Computed values

Calculations on trigonal Ru₄Pt (P3̄m1) ((0001) biaxial strain, ε = -3%) with DFT-r2SCAN yield a density of states within about 0.2 eV of the Fermi level of 0.806 states/eV per atom, an energy relative to the unstrained cell of 55.16 meV/atom and a mean in-plane stress, positive in tension of -23.15 GPa.

With DFT-PBEsol, we obtain for tetragonal V₃PdCu₃Zn (P4mm) a density of states within about 0.2 eV of the Fermi level of 0.661 states/eV per atom.